Simulation summary

Within r2SCAN+rVV10//rev-vdW-DF2, SiCl3CH3* → CH3* + SiCl3* on the Mo/Si-terminated tetragonal MoSi2(110) surface (remark: not checked against measurements) is found to have a surface reaction energy ΔE, each adsorbate in its own cell of 0.55 eV.

interstitial Cu inside the layer in free-standing monolayer 2H-MoSe2 was studied in r2SCAN+rVV10 (remark: the same atoms are lower as another defect; not checked against measurements), where its binding energy of the free neutral atom to the sheet (positive if bound) equals -0.70 eV.

Within RPBE-D3//r2SCAN+rVV10, Sn(NMe2)4 adsorbed on Ge(100)-(2×1), with one H on each dimer atom (coverage 0.78 per nm², reacted: SnC8H25N4 (with H from the surface, on Ge)) (remark: not checked against measurements; other products may be lower) is found to have an adsorption energy with surface reaction, referenced to the gas-phase molecule (exothermic negative) of -1.46 eV.

The V_Ge–V_Si center in zinc-blende Si0.5Ge0.5 (an ordered alloy, charge +1, spin 1/2, about Cs symmetry, nucleus: Si with 4 Ge at 2.40 Å, 11.8 Å from the atom with the most spin) was studied in DD-PBE0 on HSE06 geometries (remark: rough, as it's sensitive to the k-mesh; the isotropic part lacks core polarization), where its isotropic ²⁹Si hyperfine parameter A_iso equals -11.0 MHz and its b(²⁹Si) (A∥ = a + 2b) equals -0.82 MHz.